Computed values

Calculations on Sc₄SbP₃ (Pm-3m, cubic) with LAK (remark: doubtful: it includes the strain energy of another functional's geometry) yield a ScSb–ScP mixing energy (Fm-3m endmembers as reference) of 118.5 meV atom⁻¹.